First-principles data

TaW5Mo3 (P-1), neutral Mo vacancy (site 3 of 4), 36-atom cell; DFT (r2SCAN); average outward displacement of the defect's nearest neighbors -0.028 Å; greatest distance moved by any host atom 0.094 Å
Ca3LaZn8 (P3), neutral Zn vacancy (site 1 of 4), 36-atom cell; DFT (r2SCAN); average outward displacement of the defect's nearest neighbors 0.006 Å; greatest distance moved by any host atom 0.090 Å
Mo2MgSi2 (No. 127), neutral V_Mo defect, cell size N_atoms = 30; DFT (r2SCAN); average outward displacement of the defect's nearest neighbors -0.092 Å; greatest distance moved by any host atom 0.129 Å
In8Te4Se3S (P3m1), neutral Te-on-Se antisite (site 2 of 3), 48-atom cell; rVV10; average outward displacement of the defect's nearest neighbors 0.130 Å; greatest distance moved by any host atom 0.134 Å
CdFr2Se2 (No. 72), neutral V_Se defect, cell size N_atoms = 30; DFT (r2SCAN); average outward displacement of the defect's nearest neighbors -0.358 Å; greatest distance moved by any host atom 0.410 Å
Ni2Ti4P3 (No. 38), neutral V_Ti defect (site 3 of 3), cell size N_atoms = 36; DFT (r2SCAN); average outward displacement of the defect's nearest neighbors -0.025 Å; greatest distance moved by any host atom 0.084 Å
ScK2SbTe4 (No. 10), neutral V_Sb defect, cell size N_atoms = 32; DFT (r2SCAN); average outward displacement of the defect's nearest neighbors 0.093 Å; greatest distance moved by any host atom 0.124 Å
VWS3Te (No. 156), neutral S_Te defect (next to 3 W), cell size N_atoms = 36; rVV10; average outward displacement of the defect's nearest neighbors -0.064 Å; greatest distance moved by any host atom 0.064 Å
GaZn2LiO4 (No. 121), neutral Li_Zn defect, cell size N_atoms = 32; DFT (r2SCAN); average outward displacement of the defect's nearest neighbors 0.009 Å; greatest distance moved by any host atom 0.042 Å
Sn2Hf3S3Se7 (No. 156), neutral S_Sn defect (site 2 of 2), cell size N_atoms = 45; r2SCAN+D3(BJ); average outward displacement of the defect's nearest neighbors -0.105 Å; greatest distance moved by any host atom 0.111 Å
Ga2Au4Mg2Sr3 (No. 164), neutral V_Sr defect (12-fold site), cell size N_atoms = 33; DFT (r2SCAN); average outward displacement of the defect's nearest neighbors -0.047 Å; greatest distance moved by any host atom 0.129 Å
SnSr2Ge2 (No. 127), neutral V_Sn defect, cell size N_atoms = 30; DFT (r2SCAN) (remark: doubtful: the cell's symmetry or starting geometry may have kept it from a lower structure); average outward displacement of the defect's nearest neighbors -0.001 Å; greatest distance moved by any host atom 0.054 Å